Crystal	Symmetry	Method	Atomic volume [Å³/atom]
Tl2Nb3Cl9	C2/m	r2SCAN+rVV10	25
Ta3B2	P4/mbm	DFT (r2SCAN)	13
Al2Te2Se	Imm2	r2SCAN+rVV10	30
Sc3InS6	R3	hybrid DFT (HSE06)	21
Ca3SbCl3	Pm-3m	hybrid DFT (HSE06)	30
Nd4CS2	Cmmm	r2SCAN+rVV10	26
Na4CdO3	Cc	DFT (r2SCAN)	16
NdTh	R-3m	r2SCAN+rVV10	33